Calculated properties

compound	symmetry	case	theory	ionisation energy [eV]
cesium triiodide (CsI3)	Pnma	(010) surface plane, 17.0 Å thin film	SCAN	5.84
BaTlSiH	P3m1	(11-20) surface, 11.3 Å film	PBEsol	3.76